DFT results

1. In_4 on clean NiAl(110), most stable three-dimensional or standing geometry: r²SCAN+rVV10 shortest intracluster In–In distance 3.05 angstrom, distance to the nearest surface Ni atom 2.53 angstrom, Bader net charge on the supported cluster (positive = electron-deficient) 0.62 e, net Hirshfeld spin moment of the cluster 0.0 Bohr magnetons, adhesion energy from a single-point free-cluster reference at the supported geometry (positive if bound) 6.66 eV
2. a 2-atom In cluster on bare β-Mo2N(001), lowest flat-lying form: GGA-PBEsol shortest intracluster In–In distance 3.13 angstrom, distance to the nearest surface N atom 2.31 angstrom, Bader net charge on the supported cluster (positive = electron-deficient) 0.09 e, net Hirshfeld spin moment of the cluster 0.0 Bohr magnetons, adhesion energy from a single-point free-cluster reference at the supported geometry (positive if bound) 4.79 eV
3. 2-atom In cluster on the bare, p(2×2)-reconstructed Ge(100) surface with buckled dimers, lowest-energy 2D structure, lying flat: r²SCAN+rVV10 (remark: may include a change of the surface itself) shortest intracluster In–In distance 2.92 angstrom, distance to the nearest surface Ge atom 2.70 angstrom, Bader net charge on the supported cluster (positive = electron-deficient) 0.69 e, net Hirshfeld spin moment of the cluster 0.0 Bohr magnetons, adhesion energy from a single-point free-cluster reference at the supported geometry (positive if bound) 4.33 eV
4. 5-atom In nucleus on a Pt(111) substrate, lowest-energy 2D structure, lying flat: r²SCAN+rVV10 (remark: the program warned about an electronic state) shortest intracluster In–In distance 3.25 angstrom, distance to the nearest surface Pt atom 2.66 angstrom, Bader net charge on the supported cluster (positive = electron-deficient) 2.65 e, net Hirshfeld spin moment of the cluster 0.0 Bohr magnetons, adhesion energy from a single-point free-cluster reference at the supported geometry (positive if bound) 15.16 eV